Simulation summary

[PET-OMat-S (machine-learned potential)] YScS4 [P-1]: V/N = 21.4 Å³/atom
[PET-MAD-S 1.6+D3(BJ) (machine-learned potential)] Al5As2P3 [R3m]: V/N = 21.1 Å³/atom